crystal  space group  case  experiment  method  remark  result
CsPa3O2N4  P21/c  -  -  r2SCAN+rVV10  -  shear modulus 53 GPa; Young's modulus 140 GPa
MgTaRuIr (2 1 0) surface  F-43m  -  -  r²SCAN  -  surface energy 2.92 J/m²
inverse perovskite Ba<sub>3</sub>SiO  -  -  -  r2SCAN+rVV10  -  density 4.99 g/cm³; energy above competing phases -32 meV/atom; cohesive energy 4.32 eV/atom
WTeO6  P-3m1  -  -  r2SCAN+U  -  bulk modulus 110 GPa
CuMg4O5  P1  -  -  r2SCAN+U  -  energy of formation -2.56 eV per atom
AgGaTe<sub>2</sub>  P-4m2  -  AgGaTe2 (I-42d): cohesive energy 2.81 eV per atom (heat of atomization); AgGaTe2 (chalcopyrite, I-42d): density 6.05 g/cm³ (X-ray)  r2SCAN+rVV10  -  density 5.95 g/cm³; energy above competing phases 32 meV/atom; cohesive energy 3.07 eV/atom
Ag2MgSiS4  I-42m  -  -  r²SCAN  -  net moment 0.00 μB per atom
PtCu3  Pm-3m  -  -  r²SCAN  -  density 12.81 g/cm³; energy above competing phases -21 meV/atom; cohesive energy 4.50 eV/atom; states at Fermi level 0.39 per eV per atom
Ca<sub>2</sub>Bi<sub>2</sub>O<sub>7</sub>  C2/c  -  -  r²SCAN  no self-trapped carrier was found  electron self-trapping energy 0.00 eV
NaY<sub>3</sub>Sc<sub>4</sub>Si<sub>3</sub>Te  P4/nmm  -  -  r²SCAN  -  shear modulus 41 GPa; Young's modulus 102 GPa
K<sub>3</sub>TeI  R3c  -  -  r2SCAN+rVV10  -  density 2.46 g/cm³; cohesive energy 2.65 eV/atom
ZnZr<sub>2</sub>N<sub>2</sub>Se<sub>2</sub>  R3m  -  -  the study of doping limits (r2SCAN, against HSE06's band edges)  -  p-type doping limit above the valence-band top -0.28 eV; n-type doping limit below the conduction-band bottom 0.09 eV
Sr2La6Mg4Ge4O23  P1  -  -  r2SCAN+U  -  net moment 0.00 μB per atom
Ba3Sn2O7  I4/mmm  (001) surface  -  the study of adsorption in HSE06 (starting from r2SCAN's structures)  at this coverage  adsorption energy of H by HSE06 0.78 eV
AcSCl  R-3m  -  -  r2SCAN+rVV10  -  bulk modulus 58 GPa
Bi<sub>2</sub>VO<sub>5</sub>  I4mm  -  -  r²SCAN  -  largest atomic moment 0.68 μB; magnetisation 0.00 T; lead of parallel spins over the best other order -29 meV per magnetic atom
La<sub>6</sub>Cu<sub>7</sub>Sb<sub>8</sub> (02-21) surface  R3  -  -  r²SCAN  -  surface energy 0.91 J/m²
Sc<sub>6</sub>Hf<sub>4</sub>C<sub>8</sub>Sb  P2/m  -  -  r²SCAN  -  energy of formation -0.86 eV per atom
Heusler Co<sub>2</sub>TiSi  -  -  -  the study of a magnetic slab (r2SCAN)  -  rise of the most magnetic element's moment at the face -0.38 μB
Ca<sub>15</sub>Rh(O<sub>2</sub>)<sub>16</sub>  I4/mmm  -  -  PBE0  -  density 3.42 g/cm³; energy above competing phases 188 meV/atom
orthorhombic LaRhO<sub>3</sub>  -  -  -  r2SCAN+rVV10  -  net moment 0.00 μB per atom
SnSi<sub>2</sub>O<sub>6</sub>  C2/c  -  -  HSE  -  volume 12.2 Å³ per atom
Ru2GeSi  P21  -  -  r²SCAN  -  bulk modulus 203 GPa
HP-Bi<sub>2</sub>O<sub>3</sub>  P31c  -  Bi2O3 (β, tetragonal, P-421c): band gap 2.58 eV  HSE  -  theoretical least direct gap 2.63 eV
CuZn2AlSe4  I-42m  (102) surface  -  r²SCAN  -  surface energy 0.49 J/m²
Hf<sub>3</sub>SnO<sub>8</sub>  P2  substitutional Nb on the Hf site (NbHf)  -  the study of a defect in HSE06 (on r2SCAN's structures)  -  dopant donor level below the conduction-band bottom, by HSE06 1.52 eV; defect's acceptor level by HSE06, above the valence-band top 4.81 eV; defect's deepest level by HSE06, from the nearer band edge 1.52 eV
Sr23AgW7ReO48  P-1  -  -  r2SCANh  -  energy of formation -2.87 eV per atom
Ba<sub>2</sub>Ti<sub>5</sub>HO<sub>9</sub>  P4/mmm  -  -  r²SCAN  -  net moment 0.00 μB per atom
La3InN2  P63/mmc  -  -  r²SCAN  -  density 6.63 g/cm³; energy above competing phases 85 meV/atom; cohesive energy 5.13 eV/atom; states at Fermi level 0.51 per eV per atom
Sc<sub>2</sub>Ge<sub>3</sub>Br<sub>12</sub>  P31m  non-spin-polarized  -  r2SCAN+rVV10  -  energy of formation -1.21 eV per atom
Sr10O(AsO4)6  P-6  -  -  r²SCAN  -  volume 15.9 Å³ per atom
BeB<sub>2</sub>O<sub>4</sub>  R-3  -  -  HSE06 (on a learned potential's structures, which DFT didn't relax again where its forces were small, with any size correction from that potential's own relaxations, and in HSE06's lattice)  -  migration barrier for interstitial Cu along the easiest path, by HSE06 0.39 eV